Crystal & Symmetry & Case & Functional & Remark & Result \\
\hline
NiAu3 & P4/mmm & -3% biaxial strain in the (001) plane & r²SCAN & - & near-Fermi-level density of states (DOS, window half-width ≈ 0.2 eV) 0.593 states/eV per atom; average Fermi velocity 5.279 10⁵ m/s; elastic strain energy 5.873 meV atom⁻¹; mean biaxial stress (tension positive) -1.761 GPa \\
NbWSe2Te2 & P-6m2 & - & DFT-LDA & - & near-Fermi-level density of states (DOS, window half-width ≈ 0.2 eV) 0.748 states/eV per atom \\
PbSnSSe & P2/m & +1.6% isotropic strain within the (010) plane & HSE & - & volume per atom 27.8 A^3/atom \\
In4As2PSb & I-4 & -1% biaxial strain in the (001) plane & PET-MAD-S 1.6 (machine-learned potential) & without LO-TO splitting & highest-frequency Γ mode without LO–TO splitting 295 cm^-1 \\